{"formula": "the gas-phase dissociative electron attachment e⁻ + Ru(allyl)Br(CO) → Ru(allyl)(CO)⁻ + Br", "xc": "ωB97M-V//ωB97X-D3(BJ)", "remark": "not checked against measurements; a ground state's spin is unsure", "thermochemical reaction threshold ΔE(0 K) [eV]": 2.47}
{"formula": "gas-phase dipolar dissociation e⁻ + AlH(NH₃) → AlH⁻ + NH₃⁺ + e⁻", "xc": "ωB97M-V//ωB97X-D3(BJ)", "remark": "not checked against measurements", "thermochemical reaction threshold ΔE(0 K) [eV]": 10.55}
{"formula": "gas-phase ion-pair formation e⁻ + SbMe2(iPr) → SbMe(iPr)⁺ + CH3⁻ + e⁻", "xc": "ωB97M-V//ωB97X-D3(BJ)", "remark": "not checked against measurements", "thermochemical reaction threshold ΔE(0 K) [eV]": 9.69}
{"formula": "gas-phase dissociative ionization e⁻ + InH2(OiPr) → InH(OiPr) + H⁺ + 2 e⁻", "xc": "ωB97M-V//ωB97X-D3(BJ)", "remark": "not checked against measurements", "thermochemical reaction threshold ΔE(0 K) [eV]": 16.42}